DFT results

Formula  Space group  Case  Functional  Remark  Result
Ta2RuN3(10-10) slab  P-62m  thickness t = 8.9 Å  mBEEF  -  density of states within about 0.2 eV of the Fermi level 0.551 states/eV per atom
PtAuBi2  R-3m  (11-20) surface, 4.0 Å film  HLE17  -  density of states within about 0.2 eV of the Fermi level 0.443 states/eV per atom
Y2NiGe6  Amm2  -  optPBE-vdW  -  density of states within about 0.2 eV of the Fermi level 0.269 states/eV per atom
Pt2Sn  I4/mmm  (100) surface, 7.8 Å film  PBEsol  -  density of states within about 0.2 eV of the Fermi level 0.572 states/eV per atom
Ba2Cu4Zn5(001) slab  C2/m  thickness t = 12.4 Å  PBEsol  -  density of states within about 0.2 eV of the Fermi level 0.483 states/eV per atom
Sc2GeSe(10-10) slab  R-3m  thickness t = 6.6 Å  LDA  -  density of states within about 0.2 eV of the Fermi level 0.665 states/eV per atom
ZrAuIn(11-20) slab  P63mc  thickness t = 9.1 Å  TM  -  density of states within about 0.2 eV of the Fermi level 0.938 states/eV per atom
FeB2  -  (10-10)-oriented film, thickness ≈ 10 Å, Co substituted for the outermost Fe  PBEsol  -  density of states within about 0.2 eV of the Fermi level 0.478 states/eV per atom
YbAg2Si2  I4/mmm  (100) surface, 8.3 Å film  r²SCAN  doubtful  density of states within about 0.2 eV of the Fermi level 1.303 states/eV per atom
PtNi2Cu5(100) slab  I4/mmm  thickness t = 7.2 Å  LDA  -  density of states within about 0.2 eV of the Fermi level 0.985 states/eV per atom
V3Mo2Cr4  P-3m1  (10-10) surface, 14.4 Å film  r²SCAN  -  density of states within about 0.2 eV of the Fermi level 0.752 states/eV per atom
RhCo(100) slab  I41/amd  thickness t = 3.6 Å  PBEsol  -  density of states within about 0.2 eV of the Fermi level 1.639 states/eV per atom; spin polarisation near the Fermi level -31.12 %; largest spin moment on one atom 1.979 μB
VIr5  Cmmm  (100) surface, 3.8 Å film  HSE06  -  density of states within about 0.2 eV of the Fermi level 1.057 states/eV per atom
V2WSi2  -  (100)-oriented film, about 10 Å thick, orientation given in the ordered crystal's axes, with molybdenum in place of the outermost vanadium  rev-vdW-DF2  -  density of states within about 0.2 eV of the Fermi level 0.661 states/eV per atom
Ti4VPd3(110) slab  P4/mmm  thickness t = 6.1 Å  PBEsol  doubtful: the average over energy may be far from the value at the Fermi level itself, and can even change the other way  density of states within about 0.2 eV of the Fermi level 1.247 states/eV per atom
YRhGe  Pnma  (110) surface, 3.6 Å film  r2SCAN+SOC  -  density of states within about 0.2 eV of the Fermi level 0.753 states/eV per atom
PdNiGe2  P21/m  -  LDA  -  density of states within about 0.2 eV of the Fermi level 0.345 states/eV per atom
WReSSe3  Pmn21  2D sheet, 2-layer  LDA  doubtful: the cells may differ in a second way, such as a distortion that only some of them made, so their differences needn't come from the stated change  density of states within about 0.2 eV of the Fermi level 0.453 states/eV per atom
Y5PtZn4  P4/mmm  (110) surface, 10.0 Å film  HSEsol  -  density of states within about 0.2 eV of the Fermi level 0.729 states/eV per atom
Ir2NiO6(101) slab  P42/mnm  thickness t = 8.0 Å  BEEF-vdW  -  density of states within about 0.2 eV of the Fermi level 0.526 states/eV per atom; spin polarisation near the Fermi level -10.45 %; largest spin moment on one atom 0.668 μB
U2Co3Si(10-10) slab  P63/mmc  thickness t = 8.7 Å  optPBE-vdW  -  density of states within about 0.2 eV of the Fermi level 1.619 states/eV per atom; spin polarisation near the Fermi level 17.13 %; largest spin moment on one atom 1.536 μB
RhCu4Al5(110) slab  P4/m  thickness t = 4.6 Å  HISS  -  density of states within about 0.2 eV of the Fermi level 0.370 states/eV per atom
Sc3IrGa5  P-62m  -  HSE06  doubtful  density of states within about 0.2 eV of the Fermi level 0.265 states/eV per atom
Ta4NbGe3  I4/mcm  (001) surface, 11.4 Å film  PBEsol  -  density of states within about 0.2 eV of the Fermi level 0.541 states/eV per atom
Zr2Ge  -  (100)-oriented film, thickness ≈ 8 Å, Sn substituted for the outermost Ge  PBEsol  -  density of states within about 0.2 eV of the Fermi level 1.172 states/eV per atom
La2RuZn4(100) slab  P4/nmm  thickness t = 10.6 Å  r²SCAN  -  density of states within about 0.2 eV of the Fermi level 0.470 states/eV per atom
Ti3Ni2  P4/mmm  (110) surface, 8.4 Å film  AM05  -  density of states within about 0.2 eV of the Fermi level 1.078 states/eV per atom
Pd2Cu2InSn(100) slab  I4mm  thickness t = 3.8 Å  PBEsol  -  density of states within about 0.2 eV of the Fermi level 0.442 states/eV per atom
Zn2Cr3O8(100) slab  C2/m  thickness t = 9.5 Å  PBEsol  -  density of states within about 0.2 eV of the Fermi level 0.445 states/eV per atom; spin polarisation near the Fermi level 100 %; largest spin moment on one atom 1.762 μB
PtPd3Cu3  R-3  (10-11) surface, 11.0 Å film  r2SCAN+D3(BJ)  -  density of states within about 0.2 eV of the Fermi level 0.946 states/eV per atom
CuSn2(110) slab  Fm-3m  thickness t = 11.3 Å  r2SCAN+SOC  doubtful  density of states within about 0.2 eV of the Fermi level 0.473 states/eV per atom
ordered Ta0.5Nb2.5W  I4/mmm  -  r2SCAN+SOC  -  density of states within about 0.2 eV of the Fermi level 1.062 states/eV per atom